Computed values

An O atom (bonded to 3 In and 1 Zn; 2.50 Å from the defect) at an O vacancy (charge +2; the missing O was bonded to 3 In; nearest metals In at 2.3 Å, In at 2.4 Å, In at 3.0 Å, Ga at 3.5 Å and In at 3.6 Å) in amorphous InGaZnO4 of low density (5.53 g/cm³) was studied in DFT (r2SCAN) (remark: not checked against measurements; a learned potential made the glass; includes a lasting rearrangement of the glass; without the cell's charged background, about 0.2 eV higher per unit of positive charge; with the core hole its sign may differ), where its initial-state O 1s core-level binding energy shift relative to the O average in the defect-free film equals 0.37 eV and its O 1s binding energy shift in the initial-state approximation, relative to the same atom without the defect equals 0.66 eV.